First-principles data

rhombohedral IGZO (No. 160), (11-20) plane strained biaxially by +3% by vdW-DF3-opt2 => calculated E_gap 0.90 eV [observed: unstrained InGaZnO4 (phase not stated): band gap = 3.4 eV]
tetragonal Fe2NiZnN (No. 123) by PET-OMat-S (machine-learned potential) => Hill shear modulus 73.80 GPa, VRH-averaged elastic modulus E 190.8 GPa, elastic tensor component C11 300.8 GPa, elastic tensor component C12 67.84 GPa, elastic tensor component C13 88.52 GPa, elastic tensor component C33 291.6 GPa
tetragonal CrPd (No. 123) by WC => mean density of states in a window of roughly ±0.4 eV centred on EF 1.164 states/eV per atom, largest local magnetic moment (spin contribution) 2.127 μB
perovskite potassium nickel trifluoride, (001) plane strained biaxially by -0.75% by SevenNet-l3i5 (machine-learned potential) => total energy per atom referenced to zero strain 0.751 meV atom⁻¹, ⟨σ∥⟩ (tension positive) -1.202 GPa
monoclinic C2H9N4Te4P (No. 9) by PET-OMat-S+D3(BJ) (machine-learned potential) (remark: without LO-TO splitting) => maximum zone-center phonon frequency (no LO-TO splitting) 3437 1/cm
tetragonal Mn3AuN (No. 115), (110) plane strained biaxially by +3% by PBEsol (remark: doubtful: two programs disagree under PBEsol) => total energy per atom referenced to zero strain 15.85 meV atom⁻¹
orthorhombic Al3BP4 (No. 38) by HSE06 => density 2.470 g/cc, mean NN distance 2.180 Å, cell length a 3.685 Å, cell length b 7.430 Å, c 10.59 Å, ⟨dNN⟩ (Al site, 4-fold coordination) 2.337 Å
K2Li4SbAs (Pmm2), +2.25% biaxial strain in the (001) plane by HSE06 => calculated E_gap 1.35 eV